Computed values

Task: estimate the r2SCAN result for InMn7N2 (space group P4/mmm, No. 123).
Answer: computed band gap 0.0 eV

Q: What does r2SCAN give for Li2ZrWO6 (space group R3)?
A: The computed band gap is 3.7 eV.

Q: What does HSE06 give for AgLaOTe (space group P4/nmm, No. 129)?
A: The computed band gap is 2.4 eV.

Q: What does r2SCAN give for YMoB4 (space group Pbam)?
A: The computed band gap is 0.3 eV.
Experimentally, YMoB4 (Pbam) has a band gap of 0.28 eV (resistivity vs temperature).

Task: estimate the G0W0 with spin-orbit coupling result for Sn6SiO8 (space group P63mc).
Answer: computed band gap 3.2 eV

Q: What does DD-r²SCANH with spin-orbit coupling give for Cu2B2Se3S (space group C2, No. 5)?
A: The computed band gap is 2.4 eV.

Task: estimate the r2SCAN result for PdLaSiH (space group P4/nmm, No. 129).
Answer: computed band gap 0.0 eV

Task: estimate the r²SCANh result for cadmium carbodiimide (space group R-3m, No. 166).
Answer: computed band gap 3.5 eV

Q: What does GW (G0W0 from r²SCAN) give for Mg5P3O12F (space group P6_3/m, No. 176)?
A: The computed band gap is 9.0 eV.

Task: estimate the r2SCAN result for tricalcium divanadate (space group C2/m, No. 12).
Answer: computed band gap 3.9 eV
As measured, Ca3V2O8 (R3c) has an optical gap of 3.5 eV (fundamental absorption boundary, optical absorption).

Task: estimate the HSE06 result for Nb3Sc11O24 (space group P1, No. 1).
Answer: computed band gap 4.8 eV

Task: estimate the r²SCAN+rVV10 result for Al5Ir2Ac (space group Immm, No. 71).
Answer: computed band gap 0.0 eV

Q: What does HSE06 give for SnZnCu2Te3Se (space group P1, No. 1)?
A: The computed band gap is 0.8 eV.

Task: estimate the HSE06 result for disilver tungstate (space group Pnnm, No. 58).
Answer: computed band gap 3.3 eV
As measured, Ag2WO4 (β) has an optical gap of 2.93 eV (powder, UV-vis diffuse reflectance).

Task: estimate the r²SCAN+rVV10 result for NiCuSbS3 (space group P2_12_12_1, No. 19).
Answer: computed band gap 0.5 eV

Task: estimate the GW (G0W0 from HSE06) result for SnIn2Se (space group I-42d, No. 122) (start: HSE06).
Answer: computed band gap 0.3 eV